DFT results

Compound; Space group; System; Method; Heat-capacity-weighted anharmonic phonon linewidth as a percentage of frequency
triclinic Cu2O4P; No. 2; evaluated at temperature T = 300 K; r²SCAN; 3.5
monoclinic KLiPO3F·H2O; No. 14; evaluated at temperature T = 300 K; r²SCAN; 4.0
monoclinic HO6SrTeV; No. 14; evaluated at temperature T = 300 K; r²SCAN; 3.5
monoclinic RbVF4·2H2O; No. 15; evaluated at temperature T = 300 K; r2SCAN+U; 5.8
Sr6Co(CN2)2N3; P21212; at 300 K; r²SCAN; 3.0
orthorhombic H6PtSr2; No. 64; evaluated at temperature T = 300 K; r²SCAN; 2.9
orthorhombic C4H4CdN10; No. 60; evaluated at temperature T = 300 K; r2SCAN+rVV10; 2.5
scheelite-type KO4Re; -; evaluated at temperature T = 300 K; r²SCAN; 3.6
RbZn(HSeO3)2Cl; P2/c; at 300 K; r²SCAN; 3.8
strontianite (SrCO3); Pnma; at 300 K; r²SCAN; 1.8
triclinic BaCuO4; No. 2; evaluated at temperature T = 300 K; r²SCAN; 2.5
monoclinic CO8Rb3V; No. 8; evaluated at temperature T = 300 K; r²SCAN; 4.8
trigonal CoH6LiRb2; No. 164; evaluated at temperature T = 300 K; r²SCAN; 2.9
orthorhombic Ba2CaN4W; No. 70; evaluated at temperature T = 300 K; r²SCAN; 5.3
Sm(OH)2Cl; Pnma; at 300 K; r²SCAN; 1.8